Computed values

When a thin film exposing the (010) face of SrNiF4 (about 7 Å thick (on the ordered crystal's own axes), with H for the outermost F) is calculated with DFT-r2SCAN, the highest spin moment of any atom is 1.656 Bohr magnetons.
We ran EV93 on Pb2CoWO6 in C2/m (remark: not the ground state) and found that its highest spin moment of any atom is 2.634 Bohr magnetons.